First-principles data

Ce$_3$Al (P6$_3$/mmc) by DFT (PBEsol) => magnetic moment 0.3 μB/atom